DFT-PBE predicts that the Au_Zn defect in zinc silicate phase II (1 in 8) has a net magnetic moment of the simulation cell (spin only) of 1 Bohr magnetons and a largest atomic spin magnetic moment of 0.453 Bohr magnetons.

DFT-r2SCAN predicts that the S_F defect in F2HLi (R-3m) (1 in 16) has a net magnetic moment of the simulation cell (spin only) of 1 Bohr magnetons and a largest atomic spin magnetic moment of 0.551 Bohr magnetons.

DFT-PBEsol gives the V_Cr× defect (6-fold site) in a sheet of AlCl4Cr3O4 (24-atom cell) a net magnetic moment of the simulation cell (spin only) of 12 Bohr magnetons and a largest atomic spin magnetic moment of 2.348 Bohr magnetons.

DFT-PBE predicts that the In_Ge defect (site 3 of 3) in ordered Ge1.5Si1.5N4 (Cc) (1 in 6) (remark: doubtful: the moment doesn't fit the electron count, so bands are partly filled on this k-mesh) has a net magnetic moment of the simulation cell (spin only) of 0.500 Bohr magnetons and a largest atomic spin magnetic moment of 0.119 Bohr magnetons.